Calculated properties

[PBEsol] monoclinic CsKWO2F4 (Cm, no. 8): polycrystalline transverse sound velocity = 1.191 km/s, θD from elastic constants = 150.9 K
[PET-MAD-S 1.6 (machine-learned potential)] monoclinic Mg3Zn3S2Te2Se2 (Cm, no. 8): polycrystalline transverse sound velocity = 2.302 km/s, θD from elastic constants = 261.1 K